DFT results

Ga3Y2 (space group Fdd2, #43)
functional: r2SCAN
plasma frequency: 2.84 eV
Fermi velocity v_F (rms): 3.24 ×10⁵ m/s
product of resistivity and mean free path: 22.1 ×10⁻¹⁶ Ω m²
lowest free-carrier plasma energy: 2.12 eV
ħω_p (max): 3.28 eV
product of bulk resistivity and mean free path (ρ_0λ) along the optimal axis: 17.5 ×10⁻¹⁶ Ω m²

Pt8Mn2Ta (space group C2/m, #12)
functional: r2SCAN
plasma frequency: 2.10 eV
Fermi velocity v_F (rms): 1.92 ×10⁵ m/s
product of resistivity and mean free path: 23.7 ×10⁻¹⁶ Ω m²
lowest free-carrier plasma energy: 1.68 eV
ħω_p (max): 2.32 eV
product of bulk resistivity and mean free path (ρ_0λ) along the optimal axis: 19.0 ×10⁻¹⁶ Ω m²

Au5CuSc6 (space group Cmmm, #65)
functional: r2SCAN
plasma frequency: 4.43 eV
Fermi velocity v_F (rms): 4.88 ×10⁵ m/s
product of resistivity and mean free path: 12.9 ×10⁻¹⁶ Ω m²
lowest free-carrier plasma energy: 4.12 eV
ħω_p (max): 4.83 eV
product of bulk resistivity and mean free path (ρ_0λ) along the optimal axis: 11.4 ×10⁻¹⁶ Ω m²

Y6SiP2Te3 (space group C2/m, #12)
functional: r²SCAN+rVV10
plasma frequency: 3.63 eV
Fermi velocity v_F (rms): 6.56 ×10⁵ m/s
product of resistivity and mean free path: 25.4 ×10⁻¹⁶ Ω m²
lowest free-carrier plasma energy: 2.67 eV
ħω_p (max): 4.13 eV
product of bulk resistivity and mean free path (ρ_0λ) along the optimal axis: 19.6 ×10⁻¹⁶ Ω m²

VNbC (space group P3m1, #156)
functional: r2SCAN
plasma frequency: 2.78 eV
Fermi velocity v_F (rms): 3.47 ×10⁵ m/s
product of resistivity and mean free path: 24.2 ×10⁻¹⁶ Ω m²
lowest free-carrier plasma energy: 2.69 eV
ħω_p (max): 2.95 eV
product of bulk resistivity and mean free path (ρ_0λ) along the optimal axis: 21.8 ×10⁻¹⁶ Ω m²

Pd2La2Se (space group R-3m, #166)
functional: r²SCAN+rVV10
plasma frequency: 0.84 eV
Fermi velocity v_F (rms): 2.52 ×10⁵ m/s
product of resistivity and mean free path: 193 ×10⁻¹⁶ Ω m²
lowest free-carrier plasma energy: 0.76 eV
ħω_p (max): 0.97 eV
product of bulk resistivity and mean free path (ρ_0λ) along the optimal axis: 150 ×10⁻¹⁶ Ω m²

Pd6Sb2Se (space group P-62m, #189)
functional: r2SCAN
plasma frequency: 4.33 eV
Fermi velocity v_F (rms): 4.28 ×10⁵ m/s
product of resistivity and mean free path: 12.7 ×10⁻¹⁶ Ω m²
lowest free-carrier plasma energy: 4.27 eV
ħω_p (max): 4.35 eV
product of bulk resistivity and mean free path (ρ_0λ) along the optimal axis: 11.4 ×10⁻¹⁶ Ω m²

SnYSr2O6 (space group P2_1/c, #14)
functional: r2SCAN
plasma frequency: 0.73 eV
Fermi velocity v_F (rms): 0.82 ×10⁵ m/s
product of resistivity and mean free path: 81.7 ×10⁻¹⁶ Ω m²
lowest free-carrier plasma energy: 0.58 eV
ħω_p (max): 0.86 eV
product of bulk resistivity and mean free path (ρ_0λ) along the optimal axis: 65.5 ×10⁻¹⁶ Ω m²

AuPdNiTi (space group I-4m2, #119)
functional: r2SCAN
plasma frequency: 4.12 eV
Fermi velocity v_F (rms): 4.98 ×10⁵ m/s
product of resistivity and mean free path: 15.0 ×10⁻¹⁶ Ω m²
lowest free-carrier plasma energy: 3.96 eV
ħω_p (max): 4.42 eV
product of bulk resistivity and mean free path (ρ_0λ) along the optimal axis: 12.8 ×10⁻¹⁶ Ω m²

NiUSb2 (space group P4/nmm, #129)
functional: r2SCAN
plasma frequency: 2.91 eV
Fermi velocity v_F (rms): 3.40 ×10⁵ m/s
product of resistivity and mean free path: 21.3 ×10⁻¹⁶ Ω m²
lowest free-carrier plasma energy: 1.56 eV
ħω_p (max): 3.38 eV
product of bulk resistivity and mean free path (ρ_0λ) along the optimal axis: 16.2 ×10⁻¹⁶ Ω m²

PtNb5 (space group Cmmm, #65)
functional: r2SCAN
plasma frequency: 4.33 eV
Fermi velocity v_F (rms): 3.94 ×10⁵ m/s
product of resistivity and mean free path: 12.1 ×10⁻¹⁶ Ω m²
lowest free-carrier plasma energy: 3.99 eV
ħω_p (max): 4.83 eV
product of bulk resistivity and mean free path (ρ_0λ) along the optimal axis: 9.83 ×10⁻¹⁶ Ω m²

AlGa2Au2 (space group P6_3/mmc, #194)
functional: r2SCAN
plasma frequency: 6.89 eV
Fermi velocity v_F (rms): 11.5 ×10⁵ m/s
product of resistivity and mean free path: 12.1 ×10⁻¹⁶ Ω m²
lowest free-carrier plasma energy: 4.86 eV
ħω_p (max): 7.70 eV
product of bulk resistivity and mean free path (ρ_0λ) along the optimal axis: 9.75 ×10⁻¹⁶ Ω m²

MoZrSb4 (space group Cm, #8)
functional: r2SCAN
plasma frequency: 0.47 eV
Fermi velocity v_F (rms): 2.27 ×10⁵ m/s
product of resistivity and mean free path: 563 ×10⁻¹⁶ Ω m²
lowest free-carrier plasma energy: 0.31 eV
ħω_p (max): 0.65 eV
product of bulk resistivity and mean free path (ρ_0λ) along the optimal axis: 325 ×10⁻¹⁶ Ω m²

CuPdMg2 (space group P4/mmm, #123)
functional: r2SCAN
plasma frequency: 7.80 eV
Fermi velocity v_F (rms): 10.4 ×10⁵ m/s
product of resistivity and mean free path: 8.61 ×10⁻¹⁶ Ω m²
lowest free-carrier plasma energy: 7.72 eV
ħω_p (max): 7.84 eV
product of bulk resistivity and mean free path (ρ_0λ) along the optimal axis: 8.31 ×10⁻¹⁶ Ω m²

Pt2Sr3Si2 (space group Immm, #71)
functional: r2SCAN
plasma frequency: 3.27 eV
Fermi velocity v_F (rms): 3.98 ×10⁵ m/s
product of resistivity and mean free path: 21.0 ×10⁻¹⁶ Ω m²
lowest free-carrier plasma energy: 1.47 eV
ħω_p (max): 4.87 eV
product of bulk resistivity and mean free path (ρ_0λ) along the optimal axis: 10.7 ×10⁻¹⁶ Ω m²

AuV15 (space group Pmmm, #47)
functional: r2SCAN
plasma frequency: 2.59 eV
Fermi velocity v_F (rms): 1.81 ×10⁵ m/s
product of resistivity and mean free path: 14.6 ×10⁻¹⁶ Ω m²
lowest free-carrier plasma energy: 2.03 eV
ħω_p (max): 2.91 eV
product of bulk resistivity and mean free path (ρ_0λ) along the optimal axis: 11.6 ×10⁻¹⁶ Ω m²

AlCa (space group Pmmn, #59)
functional: r2SCAN
plasma frequency: 2.11 eV
Fermi velocity v_F (rms): 3.10 ×10⁵ m/s
product of resistivity and mean free path: 36.9 ×10⁻¹⁶ Ω m²
lowest free-carrier plasma energy: 1.65 eV
ħω_p (max): 2.35 eV
product of bulk resistivity and mean free path (ρ_0λ) along the optimal axis: 30.8 ×10⁻¹⁶ Ω m²

Pt10YCa (space group Pmmm, #47)
functional: r2SCAN
plasma frequency: 5.10 eV
Fermi velocity v_F (rms): 5.17 ×10⁵ m/s
product of resistivity and mean free path: 10.5 ×10⁻¹⁶ Ω m²
lowest free-carrier plasma energy: 4.50 eV
ħω_p (max): 6.09 eV
product of bulk resistivity and mean free path (ρ_0λ) along the optimal axis: 7.26 ×10⁻¹⁶ Ω m²

TiPdTe2 (space group P2_1/c, #14)
functional: r²SCAN+rVV10
plasma frequency: 0.43 eV
Fermi velocity v_F (rms): 1.49 ×10⁵ m/s
product of resistivity and mean free path: 446 ×10⁻¹⁶ Ω m²
lowest free-carrier plasma energy: 0.31 eV
ħω_p (max): 0.55 eV
product of bulk resistivity and mean free path (ρ_0λ) along the optimal axis: 276 ×10⁻¹⁶ Ω m²

CaScGe (space group P4/nmm)
functional: r2SCAN
plasma frequency: 1.04 eV
Fermi velocity v_F (rms): 2.89 ×10⁵ m/s
product of resistivity and mean free path: 135 ×10⁻¹⁶ Ω m²
lowest free-carrier plasma energy: 0.79 eV
ħω_p (max): 1.14 eV
product of bulk resistivity and mean free path (ρ_0λ) along the optimal axis: 116 ×10⁻¹⁶ Ω m²

Ta8W2Mo (space group C2/m)
functional: r2SCAN
plasma frequency: 5.56 eV
Fermi velocity v_F (rms): 4.98 ×10⁵ m/s
product of resistivity and mean free path: 8.65 ×10⁻¹⁶ Ω m²
lowest free-carrier plasma energy: 5.37 eV
ħω_p (max): 5.90 eV
product of bulk resistivity and mean free path (ρ_0λ) along the optimal axis: 7.96 ×10⁻¹⁶ Ω m²

Ga3CuTi5 (space group P6_3/mcm, #193)
functional: r2SCAN
plasma frequency: 2.18 eV
Fermi velocity v_F (rms): 2.01 ×10⁵ m/s
product of resistivity and mean free path: 22.8 ×10⁻¹⁶ Ω m²
lowest free-carrier plasma energy: 1.51 eV
ħω_p (max): 3.12 eV
product of bulk resistivity and mean free path (ρ_0λ) along the optimal axis: 12.1 ×10⁻¹⁶ Ω m²

NbCo5 (space group Cmmm)
functional: r2SCAN
plasma frequency: 3.84 eV
Fermi velocity v_F (rms): 3.37 ×10⁵ m/s
product of resistivity and mean free path: 13.1 ×10⁻¹⁶ Ω m²
lowest free-carrier plasma energy: 2.82 eV
ħω_p (max): 4.46 eV
product of bulk resistivity and mean free path (ρ_0λ) along the optimal axis: 10.1 ×10⁻¹⁶ Ω m²

Al3Ni4Mn (space group R-3m, #166)
functional: r2SCAN
plasma frequency: 4.48 eV
Fermi velocity v_F (rms): 4.08 ×10⁵ m/s
product of resistivity and mean free path: 10.5 ×10⁻¹⁶ Ω m²
lowest free-carrier plasma energy: 4.01 eV
ħω_p (max): 4.69 eV
product of bulk resistivity and mean free path (ρ_0λ) along the optimal axis: 9.66 ×10⁻¹⁶ Ω m²

Cu2Si2AsP3 (space group C2)
functional: r2SCAN
plasma frequency: 3.57 eV
Fermi velocity v_F (rms): 4.19 ×10⁵ m/s
product of resistivity and mean free path: 17.8 ×10⁻¹⁶ Ω m²
lowest free-carrier plasma energy: 3.47 eV
ħω_p (max): 3.69 eV
product of bulk resistivity and mean free path (ρ_0λ) along the optimal axis: 16.1 ×10⁻¹⁶ Ω m²

IrNiMgSc (space group F-43m, #216)
functional: r2SCAN
plasma frequency: 4.03 eV
Fermi velocity v_F (rms): 5.64 ×10⁵ m/s
product of resistivity and mean free path: 18.3 ×10⁻¹⁶ Ω m²
spin polarization P of the electric current: 15 %

MnSrC (space group P4/nmm, #129)
functional: r²SCAN+rVV10
plasma frequency: 2.21 eV
Fermi velocity v_F (rms): 3.83 ×10⁵ m/s
product of resistivity and mean free path: 39.5 ×10⁻¹⁶ Ω m²
lowest free-carrier plasma energy: 0.46 eV
ħω_p (max): 2.69 eV
product of bulk resistivity and mean free path (ρ_0λ) along the optimal axis: 26.9 ×10⁻¹⁶ Ω m²

Zr6PdAl (space group I4/mmm)
functional: r2SCAN
plasma frequency: 3.09 eV
Fermi velocity v_F (rms): 2.96 ×10⁵ m/s
product of resistivity and mean free path: 16.9 ×10⁻¹⁶ Ω m²
lowest free-carrier plasma energy: 2.47 eV
ħω_p (max): 3.36 eV
product of bulk resistivity and mean free path (ρ_0λ) along the optimal axis: 14.4 ×10⁻¹⁶ Ω m²

PdAg2Au4 (space group Cmmm)
functional: r2SCAN
plasma frequency: 7.44 eV
Fermi velocity v_F (rms): 10.7 ×10⁵ m/s
product of resistivity and mean free path: 10.1 ×10⁻¹⁶ Ω m²
lowest free-carrier plasma energy: 7.05 eV
ħω_p (max): 7.65 eV
product of bulk resistivity and mean free path (ρ_0λ) along the optimal axis: 9.31 ×10⁻¹⁶ Ω m²

PtNiMn6 (space group P4/mmm, #123)
functional: r2SCAN
plasma frequency: 4.10 eV
Fermi velocity v_F (rms): 4.62 ×10⁵ m/s
product of resistivity and mean free path: 14.2 ×10⁻¹⁶ Ω m²
lowest free-carrier plasma energy: 3.66 eV
ħω_p (max): 4.30 eV
product of bulk resistivity and mean free path (ρ_0λ) along the optimal axis: 12.9 ×10⁻¹⁶ Ω m²

Bi2Ca3O7 (space group Cmc2_1, #36)
functional: r2SCAN
plasma frequency: 2.10 eV
Fermi velocity v_F (rms): 3.37 ×10⁵ m/s
product of resistivity and mean free path: 41.2 ×10⁻¹⁶ Ω m²
lowest free-carrier plasma energy: 0.11 eV
ħω_p (max): 2.94 eV
product of bulk resistivity and mean free path (ρ_0λ) along the optimal axis: 20.8 ×10⁻¹⁶ Ω m²

Ti4Ru3Zn (space group Pmmm)
functional: r2SCAN
plasma frequency: 3.39 eV
Fermi velocity v_F (rms): 4.50 ×10⁵ m/s
product of resistivity and mean free path: 20.3 ×10⁻¹⁶ Ω m²
lowest free-carrier plasma energy: 2.75 eV
ħω_p (max): 3.89 eV
product of bulk resistivity and mean free path (ρ_0λ) along the optimal axis: 16.5 ×10⁻¹⁶ Ω m²